Calculated properties

At the RPBE//r²SCAN+rVV10 level, the reaction HF(g) → F(surface) + 1/2 H2(g) on initially unpassivated copper (111) surface with fluorine adsorbed to an areal density of 18.2 atoms/nm² (0.66 nm² supercell) (remark: r2SCAN+rVV10 missed its lab check; a rebuilt layer, which a real surface needn't reach) shows a mean reaction energy between zero coverage and this coverage of 0.47 eV.

At the PBEsol on rescaled r²SCAN geometries level, C trapped at a vacancy in Mo (Im-3m) (vacancies in equilibrium, under 1 bar each of CH4 and H2, if no compound forms) (remark: not checked against measurements) shows a log₁₀ c$_{eq}$ (dissolved C atoms per host atom, T = 100 °C) of -42.1, a log₁₀ c$_{eq}$ (dissolved C atoms per host atom, T = 400 °C) of -20.7 and a log₁₀ c$_{eq}$ (dissolved C atoms per host atom, T = 800 °C) of -10.5.

At the r²SCAN+rVV10 level, vacancy-compensated La-doped Pca2₁ Hf$_{0.5}$Zr$_{0.5}$O$_{2}$, La on 12.5% of cation sites and vacancies on 3.12% of O sites ((001) film with ε$_{xx}$ = ε$_{yy}$ = 0% in the film plane, one quasirandom Hf$_{14}$Zr$_{14}$La$_{4}$O$_{62}$ supercell, monodomain, index 1 for the long axis, index 3 for the polarization direction relative to fluorite) (remark: not checked against measurements) shows an elastic tensor component C$_{44}$ of 73 GPa, an elastic tensor component C$_{55}$ of 61 GPa and an elastic tensor component C$_{66}$ of 79 GPa.

At the ωB97M-V//ωB97X-D3(BJ) level, the gas-phase dissociative electron attachment e⁻ + Ni(CNMe) → Ni⁻ + CNMe (CNMe: methyl isocyanide) (remark: not checked against measurements; unsure, as CCSD(T) disagrees; the double hybrid and the other functionals disagree) shows a thermochemical threshold at 0 K of 0.17 eV.

According to B2GP-PLYP-D3(BJ)//ωB97X-D3(BJ), gaseous MoCl5(OMe2) (name: pentachloro(dimethyl ether)molybdenum) (remark: not checked against measurements) has a VIE of 8.28 eV, an adiabatic ionization energy of 8.25 eV, a vertical electron affinity of 3.37 eV, an EA (adiabatic) of 3.69 eV and a vertical photodetachment energy of the anion of 3.80 eV.

At the ωB97M-V with measured sublimation enthalpies and rev-vdW-DF2's formation energy of the solid level, the reaction 3 Rh(acac)3(g) + 4 SiH3N(CH3)2(g) → Rh3Si4(s) + 4 CH3NCH2(g) + 9 CH3CCH(g) + 63/8 CH2CO(g) + 9/4 CO2(g) + 8 H2(g) + 45/8 H2O(g) (acac: acetylacetonate) (remark: this method missed its lab check) shows a ΔH_298K for the reaction of 23.53 eV.

According to r²SCAN+rVV10//rev-vdW-DF2, the reaction Al(Me-amd)* → Al* + Me-amd* on Al/Ni-terminated NiAl(110) (Me-amd: N,N'-dimethylacetamidinate) (remark: the same calculation in rev-vdW-DF2 missed its lab check; the saddle has no imaginary mode on a rigid slab; DFT didn't follow the whole path) has an activation energy from the adsorbed reactant of 1.43 eV.

According to HSE06-D3(BJ)//r²SCAN+rVV10, the reaction Cl(g) + H* → HCl(g) (abstraction by a radical) at a surface Ge atom next to Si on H-terminated Si(001)-(2×1) (2.36 nm² supercell) (remark: not checked against measurements) has an overall reaction energy, from separated reactants to separated products of -1.38 eV, an E(adsorbed products) − E(separated reactants), before desorption of -1.64 eV and a desorption energy E$_{des}$ (gaseous product) of 0.26 eV.

At the B3LYP-D4/C-PCM with no outer waters level, [Au(C$_{2}$O$_{4}$)(H$_{2}$O)$_{2}$]⁺(aq) (square planar, singlet, ligand bound by 2 carboxyl O; ligand, in any protonation state: oxalate) shows an O–H bond length for the most positively charged H of 0.979 Å, a ZPE of 206.1 kJ mol⁻¹ and a co-ordination number of the gold centre of 4.

According to optB88-vdW//rev-vdW-DF2, CH3 adsorbed on Si-terminated NbSi2(10-12) (remark: the same calculation in rev-vdW-DF2 missed its lab check) has an adsorption energy E$_{ads}$ (negative = bound) of -2.48 eV and a formation energy relative to CH$_{4}$(g) and H$_{2}$(g) of -0.07 eV.

At the ωB97M-V//r²SCAN+rVV10 level, trifluoroacetylacetone (enol) adsorbed on bare Si(100), with buckled dimers (p(2×2)) (0.85 intact molecules per nm²) (remark: the same calculation in r2SCAN+rVV10 missed its lab check) shows an adsorption energy (negative if bound) of -3.38 eV.

According to HISS, V_O in a-In-Ga-Zn-O (In:Ga:Zn = 3:2:1) (model 2 (174 atoms/cell)) (remark: a learned potential made the glass; not checked against measurements; corrected for the glass's own relaxation) has a trap depth below E$_{C}$ of the (+2/0) level, with the energetically preferred site taken for each charge of 0.25 eV.